Computed values

Calculations on Sr₂La₃PaN₆ (strontium lanthanum protactinium nitride) [C2/m] with r2SCAN yield a single-crystal elastic constant C11 of 201 GPa, a single-crystal elastic constant C12 of 68.7 GPa, a single-crystal elastic constant C13 of 72.5 GPa, a single-crystal elastic constant C22 of 183 GPa, a single-crystal elastic constant C23 of 56.9 GPa and a single-crystal elastic constant C33 of 230 GPa.
Calculations on C9H14CuF3O3S [P-1] with r2SCAN+rVV10 yield a single-crystal elastic constant C44 of 6.9 GPa, a single-crystal elastic constant C55 of 6.4 GPa, a single-crystal elastic constant C66 of 6.5 GPa, a single-crystal elastic constant C14 of 0.9 GPa, a single-crystal elastic constant C15 of 1.0 GPa and a single-crystal elastic constant C16 of -0.8 GPa.
Calculations on C₄H₈AsOPS₂ [P1̄] with r2SCAN+rVV10 yield a single-crystal elastic constant C24 of -4.5 GPa, a single-crystal elastic constant C25 of 2.3 GPa, a single-crystal elastic constant C26 of -1.1 GPa, a single-crystal elastic constant C34 of -0.3 GPa, a single-crystal elastic constant C35 of -3.9 GPa and a single-crystal elastic constant C36 of -1.6 GPa.
Calculations on the Cr-Ru compound CrRu₅ [Amm2] with r2SCAN yield a single-crystal elastic constant C11 of 576 GPa, a single-crystal elastic constant C12 of 152 GPa, a single-crystal elastic constant C13 of 156 GPa, a single-crystal elastic constant C22 of 527 GPa, a single-crystal elastic constant C23 of 173 GPa and a single-crystal elastic constant C33 of 512 GPa.
Calculations on C₆H₆N₂O₃ [P1̄] with r2SCAN+rVV10 yield a single-crystal elastic constant C45 of -1.0 GPa, a single-crystal elastic constant C46 of 0.5 GPa and a single-crystal elastic constant C56 of 1.0 GPa.
With r2SCAN+U+rVV10, we obtain for NiPtF₂ (nickel platinum fluoride) [R3̄m] (remark: elastically unstable) a single-crystal elastic constant C11 of 170 GPa, a single-crystal elastic constant C12 of 78.7 GPa, a single-crystal elastic constant C13 of 11.1 GPa, a single-crystal elastic constant C33 of 41.3 GPa, a single-crystal elastic constant C44 of -2.7 GPa and a single-crystal elastic constant C14 of 0.3 GPa.
With r2SCAN, we obtain for the Ti-Ru-Ga compound Ti₃Ru₄Ga [Pmmm] a single-crystal elastic constant C44 of 133 GPa, a single-crystal elastic constant C55 of 100 GPa and a single-crystal elastic constant C66 of 96.4 GPa.
Calculations on MgRh₃C (magnesium rhodium carbide) [Pm3̄m] with r2SCAN yield a single-crystal elastic constant C11 of 405 GPa, a single-crystal elastic constant C12 of 125 GPa and a single-crystal elastic constant C44 of 84.4 GPa.